Calculated properties

compound, space group, method, result
Fr2NbF6, "C2/m, monoclinic", r2SCAN meta-GGA, effective DOS Nv (T = 300 K) 2e+21 cm^-3
NbVO4, "C2221, orthorhombic", r2SCAN+U, effective DOS Nv (T = 300 K) 2.7e+19 cm^-3; energy separation to the next valence band of the same spin 0.00 eV; energy distance to the opposite-spin VBM 2.45 eV
BaVS3, "Cc, monoclinic", r2SCAN meta-GGA, effective DOS Nv (T = 300 K) 1.9e+20 cm^-3; energy separation to the next valence band of the same spin 0.00 eV; energy distance to the opposite-spin VBM 0.76 eV
K4AuO4, I4/m, r2SCAN meta-GGA, effective DOS Nv (T = 300 K) 5.5e+20 cm^-3; energy separation to the next valence band of the same spin 0.00 eV; energy distance to the opposite-spin VBM 0.18 eV
RbCdNpTe3, "P21/m, monoclinic", r2SCAN+rVV10, effective DOS Nv (T = 300 K) 1.1e+20 cm^-3; energy separation to the next valence band of the same spin 0.00 eV; energy distance to the opposite-spin VBM 0.95 eV
RbCeCr2O8, "C2/m, monoclinic", r2SCAN+U, effective DOS Nv (T = 300 K) 6.6e+20 cm^-3; energy separation to the next valence band of the same spin 2.71 eV; energy distance to the opposite-spin VBM 2.74 eV
BaNiReO6, "C2, monoclinic", r2SCAN+U, effective DOS Nv (T = 300 K) 1.8e+20 cm^-3; energy separation to the next valence band of the same spin 0.46 eV; energy distance to the opposite-spin VBM 0.37 eV
Fr2AmBr4, "I4/mmm, tetragonal", r2SCAN+rVV10, effective DOS Nv (T = 300 K) 2.1e+20 cm^-3; energy separation to the next valence band of the same spin 0.00 eV
CaCoSi4O10, "Ccce, orthorhombic", r2SCAN+U, effective DOS Nv (T = 300 K) 6.6e+20 cm^-3; energy separation to the next valence band of the same spin 0.00 eV; energy distance to the opposite-spin VBM 0.33 eV
CaPuV2O8, "I-4m2, tetragonal", r2SCAN meta-GGA, effective DOS Nv (T = 300 K) 8.8e+20 cm^-3; energy separation to the next valence band of the same spin 0.00 eV; energy distance to the opposite-spin VBM 0.61 eV
Na2NiPdF8, Cmmm, r2SCAN+U, effective DOS Nv (T = 300 K) 1.1e+21 cm^-3; energy separation to the next valence band of the same spin 0.08 eV; energy distance to the opposite-spin VBM 0.01 eV
YCrNpO6, P-31c, r2SCAN meta-GGA, effective DOS Nv (T = 300 K) 1.3e+20 cm^-3; energy separation to the next valence band of the same spin 0.00 eV; energy distance to the opposite-spin VBM 1.27 eV
La7Mo7O30, R-3, r2SCAN+U, effective DOS Nv (T = 300 K) 6.5e+20 cm^-3; energy separation to the next valence band of the same spin 0.25 eV; energy distance to the opposite-spin VBM 1.76 eV
VOF2, "P1, triclinic", r2SCAN+U, effective DOS Nv (T = 300 K) 9e+20 cm^-3; energy separation to the next valence band of the same spin 0.02 eV; energy distance to the opposite-spin VBM 0.09 eV
CeMnPuO6, "P42nm, tetragonal", r2SCAN+U, effective DOS Nv (T = 300 K) 3.6e+19 cm^-3; energy separation to the next valence band of the same spin 0.29 eV; energy distance to the opposite-spin VBM 1.47 eV
KYVCl6, "P-31c, trigonal", r2SCAN+U+rVV10, effective DOS Nv (T = 300 K) 2.6e+21 cm^-3; energy separation to the next valence band of the same spin 0.00 eV; energy distance to the opposite-spin VBM 2.42 eV